DFT results

compound; symmetry; theory; ΔHf [eV/atom]
SnHfGe2O7; C2, #5; optPBE-vdW; -2.25